Simulation summary

At the r²SCAN level, the He_i defect in AlC3Mo2Nb2 (P6_3/mmc) shows a binding energy of one added He atom of -2.88 eV, a volume that one added He atom takes up of 6.1 Å³ and a change of the cell's net moment with one He atom added of 0.00 μB.
At the r²SCAN level, the He_i defect in Fe5Pt (Cmmm) shows a binding energy of one added He atom of -4.26 eV, a volume that one added He atom takes up of 7.5 Å³ and a change of the cell's net moment with one He atom added of 0.50 μB.
At the r²SCAN level, the He_i defect in LaO4Pd2 (I4_1/a) shows a binding energy of one added He atom of -1.73 eV, a volume that one added He atom takes up of 6.5 Å³ and a change of the cell's net moment with one He atom added of 2.11 μB.
According to r²SCAN, the He_i defect in N4Sc3Ti (Cmmm) has a binding energy of one added He atom of -3.61 eV, a volume that one added He atom takes up of 5.1 Å³ and a change of the cell's net moment with one He atom added of 0.00 μB.
At the r²SCAN level, interstitial He in TiS (P63/mmc) shows a binding energy of one added He atom of -2.94 eV, a volume that one added He atom takes up of 9.6 Å³ and a change of the cell's net moment with one He atom added of 0.00 μB.
According to r²SCAN, the He_i defect in C4OZr8 (P-4m2) (remark: in a cell of 13 atoms) has a binding energy of one added He atom of -2.35 eV and a volume that one added He atom takes up of 4.8 Å³.
According to r²SCAN, the He_i defect in Ca2O3Sc (Immm) has a binding energy of one added He atom of -2.07 eV, a volume that one added He atom takes up of 6.0 Å³ and a change of the cell's net moment with one He atom added of 0.00 μB.
At the r²SCAN level, the He_i defect in Al10LaPd2 (Fmmm) shows a binding energy of one added He atom of -2.40 eV, a volume that one added He atom takes up of 12.4 Å³ and a change of the cell's net moment with one He atom added of 0.00 μB.
According to r²SCAN, the He_i defect in NTiZr (Pmmn) has a binding energy of one added He atom of -2.39 eV, a volume that one added He atom takes up of 4.3 Å³ and a change of the cell's net moment with one He atom added of 0.00 μB.
According to r²SCAN, the He_i defect in inverse spinel magnesium gallate (Imma) (remark: in a cell of 14 atoms) has a binding energy of one added He atom of -1.57 eV and a volume that one added He atom takes up of 3.2 Å³.
At the r²SCAN level, interstitial He in Gd2Si2O7 (P21/c) shows a binding energy of one added He atom of -1.10 eV, a volume that one added He atom takes up of 5.9 Å³ and a change of the cell's net moment with one He atom added of 0.00 μB.
At the r²SCAN level, interstitial He in Ta3B2 (P4/mbm) shows a binding energy of one added He atom of -4.97 eV, a volume that one added He atom takes up of 4.6 Å³ and a change of the cell's net moment with one He atom added of 0.00 μB.
According to r²SCAN, interstitial He in CdZnTe2 (P-4m2) has a binding energy of one added He atom of -0.39 eV, a volume that one added He atom takes up of 4.0 Å³ and a change of the cell's net moment with one He atom added of 0.00 μB.
At the r²SCAN level, the He_i defect in C2TiV2 (Immm) shows a binding energy of one added He atom of -2.63 eV, a volume that one added He atom takes up of 4.8 Å³ and a change of the cell's net moment with one He atom added of 0.00 μB.
At the r²SCAN level, the He_i defect in Hf4N4Ta (I4/m) shows a binding energy of one added He atom of -3.81 eV, a volume that one added He atom takes up of 4.3 Å³ and a change of the cell's net moment with one He atom added of 0.00 μB.
According to r²SCAN, interstitial He in Cu2HgO4 (I41/a) has a binding energy of one added He atom of -1.83 eV, a volume that one added He atom takes up of 7.7 Å³ and a change of the cell's net moment with one He atom added of 0.00 μB.